DFT results

1. MgPd2Cu, (110) slab, around 11 angstroms thick, outermost copper swapped out for manganese: r2SCAN (remark: doubtful) degree of spin polarisation around EF -9.61 %
2. ScZrCo2 [Fm-3m]: r2SCAN degree of spin polarisation around EF 46.07 %
3. (100)-oriented GdCu2Ge2 surface [I4/mmm], 4.0 Å thick: r2SCAN degree of spin polarisation around EF 5.07 %, largest local magnetic moment (spin contribution) 6.837 μB
4. LaCoNiAs2, (100) film, about 8 Å thick, with Ce for the outermost La: PBEsol degree of spin polarisation around EF 33.07 %
5. FeTaTe3 [P2_1/m], two-dimensional crystal, 1L nanosheet: LDA (remark: doubtful) degree of spin polarisation around EF 19.46 %
6. (10-10)-oriented Mg2MnPd3 surface [P-3m1], 11.4 Å thick: r2SCAN (remark: not the ground state; doubtful) degree of spin polarisation around EF -8.18 %
7. GdH3 [P-3c1], neutral H vacancy (9-fold site), 24-atom cell: PBEsol (remark: doubtful) degree of spin polarisation around EF -46.28 %
8. EuCdSn [P63mc], (10-10) surface, 4.2 Å film: HSE06 degree of spin polarisation around EF 54.32 %, largest local magnetic moment (spin contribution) 7.009 μB
9. Y2Co4Si3P [P4mm], neutral Si vacancy defect (VSi) (site 3 of 3), 40-atom supercell: r2SCAN (remark: doubtful: the average over energy may be far from the value at the Fermi level itself, and can even change the other way) degree of spin polarisation around EF 13.10 %
10. TaMn4Zn [F-43m], neutral Zn on the Ta site (ZnTa), 24-atom supercell: SCAN+rVV10 degree of spin polarisation around EF 32.58 %
11. (110)-oriented RhCo4Ga5 surface [P4/mmm], 6.1 Å thick: PBEsol (remark: doubtful) degree of spin polarisation around EF -29.96 %
12. FeCoGa [I4mm], (100) surface, 5.7 Å film: PBEsol (remark: doubtful) degree of spin polarisation around EF -49.58 %